First-principles data

r2SCAN meta-GGA run on HfZr2TiS6O2 (C2) (remark: doubtful: the cell and its end members may not have kept one structure) finished: enthalpy of mixing ΔH_mix from the C222 end members HfZr2TiO8 and HfZr2TiS8 = 210.3 meV per atom